HSE06 hybrid DFT run on monoclinic Ge4SiS6 (Cc) finished: calculated smallest direct gap = 2.31 eV
HSE06 hybrid DFT run on Rb2Ti4O9 (C2/m) finished: calculated smallest direct gap = 4.87 eV, calculated band gap including spin-orbit coupling = 4.79 eV